DFT results

Compound & Space group & Functional & Formation energy from the elements [eV/atom] \\
\hline
BaAu2Zn3 & P6/mmm, hexagonal & r2SCAN & -0.41 \\
Sc2ZrCo2 & P4/mbm, tetragonal & r2SCAN & -0.12 \\